Calculated properties

Formula; Symmetry; System; Theory; Remark; Result
rutile (TiO₂); -; Ir-on-Ti substitution, charge +1, spin 1, about D2h symmetry, nucleus: O with 3 Ti at 1.94 to 1.98 Å, 3.56 Å from the atom with the most spin, mean of 4 alike; DD-PBE0 on HSE06 geometries; -; "¹⁷O A_iso -0.84 MHz; ¹⁷O anisotropic hfi parameter (A∥ − a)/2 -0.39 MHz; ¹⁷O quadrupolar coupling constant C_Q 1.53 MHz; net spin within the atom's Voronoi cell 0.007 electrons"
beta-Ga₂O₃; -; complex of a Si-on-Ga substitution and a Mg-on-Ga substitution, charge +1, spin 1/2, on the Ga site with 4 O at a mean 1.84 Å and the Ga site with 6 O at a mean 2.00 Å, about C1 symmetry, nucleus: O with 3 Ga at 1.85 to 1.94 Å, 2.72 Å from the atom with the most spin; HSE06 hybrid DFT; -; "¹⁷O A_iso -8.76 MHz; ¹⁷O anisotropic hfi parameter (A∥ − a)/2 -8.08 MHz; ¹⁷O quadrupolar coupling constant C_Q 6.79 MHz; η 0.02; net spin within the atom's Voronoi cell 0.043 electrons; s-projected spin magnetization within the atom's PAW sphere 0.001 electrons"
cubic MgO; Fm3̄m; complex of an O vacancy and a Ti-on-Mg substitution, charge +1, spin 1/2, about C2v symmetry, nucleus: O with 5 Mg at 2.11 to 2.12 Å and 1 Ti at 2.13 Å, 2.13 Å from the atom with the most spin; DD-PBE0 on HSE06 geometries; -; "¹⁷O A_iso -1.98 MHz; ¹⁷O anisotropic hfi parameter (A∥ − a)/2 -2.95 MHz; net spin within the atom's Voronoi cell 0.023 electrons"
α-Al₂O₃; -; complex of a Zr-on-Al substitution and a Zr-on-Al substitution, charge -1, spin 1/2, about Ci symmetry, nucleus: O with 3 Al at 1.82 to 2.11 Å and 1 Zr at 2.15 Å, 2.15 Å from the atom with the most spin, mean of 2 alike; r²SCAN on HSE06 geometries; in a test radical the isotropic part was over 25% off the all-electron value; "¹⁷O A_iso -6.64 MHz; ¹⁷O anisotropic hfi parameter (A∥ − a)/2 -4.04 MHz"
baddeleyite (ZrO₂); -; complex of a native O interstitial and a Ti-on-Zr substitution, charge -1, spin 1/2, about C1 symmetry, nucleus: O with 2 O at 2.04 to 2.34 Å and 3 Zr at 2.13 to 2.32 Å, part of the defect and with the most spin; DD-PBE0 on HSE06 geometries; this charge is never the stable one; "¹⁷O A_iso -53.7 MHz; ¹⁷O anisotropic hfi parameter (A∥ − a)/2 -93.8 MHz; ¹⁷O quadrupolar coupling constant C_Q -8.30 MHz; net spin within the atom's Voronoi cell 0.580 electrons"
monoclinic HfO2; P21/c; vanadium (V, which isn't a vacancy) on Hf's site, charge 0, spin 1/2, about C1 symmetry, nucleus: O with 1 V at 1.95 Å and 2 Hf at 2.05 to 2.06 Å, 1.95 Å from the atom with the most spin; HSE06 hybrid DFT; -; "¹⁷O A_iso 3.25 MHz; ¹⁷O anisotropic hfi parameter (A∥ − a)/2 -3.45 MHz; ¹⁷O quadrupolar coupling constant C_Q -2.58 MHz; η 0.69; net spin within the atom's Voronoi cell -0.001 electrons; s-projected spin magnetization within the atom's PAW sphere -0.001 electrons"
tetragonal ZrSiO₄; I4₁/amd; Si vacancy, charge 0, spin 1, about C1 symmetry, nucleus: O with 2 Zr at 1.97 Å, 2.44 Å from the atom with the most spin; DD-PBE0 on HSE06 geometries; "a lower, rearranged state exists; the state is in doubt"; "¹⁷O A_iso -4.88 MHz; ¹⁷O anisotropic hfi parameter (A∥ − a)/2 -3.23 MHz; ¹⁷O quadrupolar coupling constant C_Q -0.84 MHz; net spin within the atom's Voronoi cell 0.037 electrons"
hexagonal La2O3; P-3m1; Zr on La's site, charge 0, spin 1/2, about Cs symmetry, nucleus: O with 1 Zr at 2.17 Å and 3 La at 2.47 to 2.59 Å, 2.17 Å from the atom with the most spin; DD-PBE0 on HSE06 geometries; this charge is never the stable one; "¹⁷O A_iso -12.1 MHz; ¹⁷O anisotropic hfi parameter (A∥ − a)/2 -1.59 MHz; ¹⁷O quadrupolar coupling constant C_Q -0.66 MHz; net spin within the atom's Voronoi cell 0.018 electrons"
ZrHfO₄; Pc; complex of a Ta-on-Hf substitution and a Si-on-Hf substitution, polar orthorhombic phase, Hf and Zr in alternate (001) planes, charge 0, spin 1/2, about C1 symmetry, nucleus: O with 1 Ta at 2.06 Å, 1 Hf at 2.12 Å and 1 Zr at 2.13 Å, 2.06 Å from the atom with the most spin; PBEsol on HSE06 geometries; this charge is never the stable one; "¹⁷O A_iso 4.00 MHz; ¹⁷O anisotropic hfi parameter (A∥ − a)/2 -2.16 MHz; ¹⁷O quadrupolar coupling constant C_Q 1.84 MHz; net spin within the atom's Voronoi cell 0.034 electrons"
alpha-quartz SiO₂; -; complex of a Sn-on-Si substitution and a Ga-on-Si substitution, charge 0, spin 1/2, about C1 symmetry, nucleus: O with 1 Si at 1.59 Å and 1 Ga at 1.75 Å, 2.78 Å from the atom with the most spin; HSE06 hybrid DFT; -; "¹⁷O A_iso -0.40 MHz; ¹⁷O anisotropic hfi parameter (A∥ − a)/2 -4.38 MHz; ¹⁷O quadrupolar coupling constant C_Q -5.37 MHz; η 0.40; net spin within the atom's Voronoi cell 0.022 electrons; PAW-sphere p spin population of the atom 0.020 electrons"
antiferrodistortive TiSrO₃; -; Os-on-Ti substitution, charge +3, spin 1/2, about C1 symmetry, nucleus: O with 1 Os at 1.89 Å, 1 Ti at 2.12 Å and 2 Sr at 2.76 to 2.82 Å, 1.89 Å from the atom with the most spin, mean of 2 alike; DD-PBE0 on HSE06 geometries; some of the distortion may be the host's own; "¹⁷O A_iso -4.53 MHz; ¹⁷O anisotropic hfi parameter (A∥ − a)/2 -15.4 MHz; ¹⁷O quadrupolar coupling constant C_Q -3.40 MHz; net spin within the atom's Voronoi cell 0.098 electrons"
hafnon (HfSiO₄); -; complex of an interstitial H atom and an Al-on-Si substitution, charge -1, spin 1/2, about C1 symmetry, nucleus: O with 1 Al at 1.75 Å, 1 H at 1.90 Å and 2 Hf at 2.04 to 2.20 Å, 1.9 Å from the atom with the most spin; HSE06 hybrid DFT; this charge is never the stable one; "¹⁷O A_iso -62.1 MHz; ¹⁷O anisotropic hfi parameter (A∥ − a)/2 -20.4 MHz; ¹⁷O quadrupolar coupling constant C_Q 0.82 MHz; η 0.74; net spin within the atom's Voronoi cell 0.118 electrons; s-projected spin magnetization within the atom's PAW sphere 0.008 electrons"
c-In₂O₃; -; complex of a N-on-O substitution and a Ga-on-In substitution, charge +2, spin 1/2, on the In site with 6 O at a mean 2.19 Å, about C1 symmetry, nucleus: O with 1 N at 1.36 Å and 2 In at 2.26 to 2.34 Å, 1.36 Å from the atom with the most spin; PBEsol on HSE06 geometries; -; "¹⁷O A_iso -10.8 MHz; ¹⁷O anisotropic hfi parameter (A∥ − a)/2 -38.5 MHz; ¹⁷O quadrupolar coupling constant C_Q -10.4 MHz; net spin within the atom's Voronoi cell 0.229 electrons"
alpha-quartz GeO₂; P3₁21; Y-on-Ge substitution, charge +2, spin 3/2, about C1 symmetry, nucleus: O with 1 Ge at 1.82 Å and 1 Y at 2.39 Å, 2.9 Å from the atom with the most spin; DD-PBE0 on HSE06 geometries; "a lower, rearranged state exists; a state with opposed spins is lower; the ground state is unsure"; "¹⁷O A_iso -20.1 MHz; ¹⁷O anisotropic hfi parameter (A∥ − a)/2 -45.8 MHz; ¹⁷O quadrupolar coupling constant C_Q -14.5 MHz; net spin within the atom's Voronoi cell 0.950 electrons"
B4 ZnO; -; complex of an O vacancy and an Ag-on-Zn substitution, charge 0, spin 1/2, about Cs symmetry, nucleus: O with 4 Zn at 1.93 to 1.99 Å, 3.13 Å from the atom with the most spin; DD-PBE0 on HSE06 geometries; this charge is never the stable one; "¹⁷O A_iso -15.4 MHz; ¹⁷O anisotropic hfi parameter (A∥ − a)/2 -5.70 MHz; ¹⁷O quadrupolar coupling constant C_Q -0.90 MHz; net spin within the atom's Voronoi cell 0.034 electrons"